First-principles data

With rev-vdW-DF2, we obtain for a ferromagnetic Ni(100) slab with one Zr-for-Ni substitution 5.2 Å below the surface a vertical offset of Zr above the highest atoms of the clean substrate of -5.11 angstrom, a Zr displacement from the ideal lattice site of 0.09 angstrom, a nearest-neighbor Zr–Ni distance of 2.51 angstrom, a Bader charge on Zr of 1.39 e, a change in the slab's magnetic moment of -3.8 Bohr magnetons and a greatest distance moved by a host atom of 0.18 angstrom.
Calculations on Zr on one Ti site 2.2 Å below the TiN(100) surface with rev-vdW-DF2 yield a vertical offset of Zr above the highest atoms of the clean substrate of -2.17 angstrom, a Zr displacement from the ideal lattice site of 0.04 angstrom, a nearest-neighbor Zr–N distance of 2.18 angstrom, a nearest-neighbor Zr–Ti distance of 2.96 angstrom, a Bader charge on Zr of 1.84 e and a greatest distance moved by a host atom of 0.11 angstrom.
With rev-vdW-DF2, we obtain for Zr_Nb in NbSi2(10-12) (Si-terminated, site depth 4.1 Å) a vertical offset of Zr above the highest atoms of the clean substrate of -4.12 angstrom, a Zr displacement from the ideal lattice site of 0.03 angstrom, a nearest-neighbor Zr–Si distance of 2.66 angstrom, a nearest-neighbor Zr–Nb distance of 3.20 angstrom, a Bader charge on Zr of 1.19 e and a greatest distance moved by a host atom of 0.07 angstrom.
Calculations on substitutional Zr at the Ti site 3.1 Å below the Si/Ti-terminated TiSi(210) surface (lattice parameters b < c < a) with rev-vdW-DF2 yield a vertical offset of Zr above the highest atoms of the clean substrate of -3.12 angstrom, a Zr displacement from the ideal lattice site of 0.03 angstrom, a nearest-neighbor Zr–Si distance of 2.63 angstrom, a nearest-neighbor Zr–Ti distance of 3.04 angstrom, a Bader charge on Zr of 1.14 e and a greatest distance moved by a host atom of 0.10 angstrom.